Simulation summary

## elemental rhodium (Rh) in Fm-3m, cubic, isolated 0.27 nm thick (110) slab, thickness of 2 atomic planes
DFT (r2SCAN) results
remark: this method missed its lab check on elements' work functions
work function: 5.11 eV